Calculated properties

Hf-site Sb in amorphous Hf41Si11N48, average over sites by RPBE on r2SCAN geometries (remark: not checked against measurements; a learned potential made the glass; sites were chosen for an easy hop of the host's atom) -> activation barrier for a jump into an adjacent vacant Hf site 0.92 eV